First-principles data

## K2Mo2O7 (space group P-1), at a temperature of 300 K
r2SCAN results
frequency below which heat is carried (50%): 42 cm-1
frequency below which heat is carried (90%): 362 cm-1

## LaZrO2N (space group Pnma), at 600 K
r2SCAN results
frequency below which heat is carried (50%): 64 cm-1
frequency below which heat is carried (90%): 350 cm-1

## Bi2Te3 (space group P-3m1), at a temperature of 300 K
r2SCAN+rVV10 results
frequency below which heat is carried (50%): 25 cm-1
frequency below which heat is carried (90%): 86 cm-1

## LiGdP4O12 (space group C2/c), at a temperature of 300 K
r2SCAN results
frequency below which heat is carried (50%): 51 cm-1
frequency below which heat is carried (90%): 170 cm-1

## Rb2K2HgSb2 (space group R-3m), at a temperature of 300 K
r2SCAN+rVV10 results
frequency below which heat is carried (50%): 20 cm-1
frequency below which heat is carried (90%): 51 cm-1

## OsSbSe (space group P21/c), at 600 K
r2SCAN results
frequency below which heat is carried (50%): 71 cm-1
frequency below which heat is carried (90%): 137 cm-1

## Ba3Te2S (space group P-3m1), at 300 K
r2SCAN+rVV10 results
frequency below which heat is carried (50%): 46 cm-1
frequency below which heat is carried (90%): 82 cm-1

## Cu2WO4 (space group P-1), at a temperature of 300 K
r2SCAN results
frequency below which heat is carried (50%): 36 cm-1
frequency below which heat is carried (90%): 227 cm-1

## zinc blende BeTe, at a temperature of 300 K
r2SCAN results
frequency below which heat is carried (50%): 87 cm-1
frequency below which heat is carried (90%): 125 cm-1

## NaBeAs (space group P63/mmc), at a temperature of 600 K
r2SCAN results
frequency below which heat is carried (50%): 99 cm-1
frequency below which heat is carried (90%): 233 cm-1

## AgAuSe4 (space group P2/c), at a temperature of 600 K
r2SCAN results
frequency below which heat is carried (50%): 24 cm-1
frequency below which heat is carried (90%): 62 cm-1

## CuFeCr4Se4S4 (space group F-43m), at a temperature of 600 K
r2SCAN results
frequency below which heat is carried (50%): 47 cm-1
frequency below which heat is carried (90%): 88 cm-1